With HSE06, we obtain for ordered Mg0.75Hg0.25O in Pmn21 a magnetic moment of 0.00 μB/atom.
Calculations on D019 yttrium trialuminide in P63/mmc with r2SCAN yield a magnetic moment of 0.00 μB/atom.
Calculations on ordered MgTe0.5Se0.5 in P-4m2 with r2SCAN yield a magnetic moment of 0.00 μB/atom.
With r²SCAN+rVV10, we obtain for Mg6NiTe2 in P-62m a magnetic moment of 0.00 μB/atom.
With r2SCAN, we obtain for Ho3N2 in P-3m1 (remark: 4f moments left out) a magnetic moment of 0.00 μB/atom.
With HSE06, we obtain for Bi2O2Sr5 in C2/m a magnetic moment of 0.00 μB/atom.
With HSEsol, we obtain for MgCd4Te5 in I-4m2 a magnetic moment of 0.00 μB/atom.
With r²SCAN+rVV10, we obtain for SSc2Si in Cmcm a magnetic moment of 0.00 μB/atom.